* Rb2TlNO4 (Imm2): DFT-r2SCAN wavenumber of the lowest-lying optical phonon at the Brillouin zone centre (negative if imaginary) 24.40 1/cm, average high-frequency dielectric constant 3.428, n_avg (long-wavelength limit, mean over directions) 1.851
* WSSe (R3m), (0001)-plane biaxial strain: +1.5%: r²SCAN+D3(BJ) wavenumber of the lowest-lying optical phonon at the Brillouin zone centre (negative if imaginary) 203.1 1/cm
* Zn3As2O8 (P-1): DFT-r2SCAN wavenumber of the lowest-lying optical phonon at the Brillouin zone centre (negative if imaginary) 17.93 1/cm
* CuGaSeTe (I2_12_12_1), (100)-plane biaxial strain: +2.4%: PET-OMat-S+D3(BJ) (machine-learned potential) wavenumber of the lowest-lying optical phonon at the Brillouin zone centre (negative if imaginary) 51.20 1/cm